GGA-PBE predicts that the niobium chromium phosphide NbCrP8 [C2] (in the unit cell of VCrP8) has a density of electronic states g(E) within roughly 0.2 eV on either side of the Fermi level of 0.257 states/eV per atom.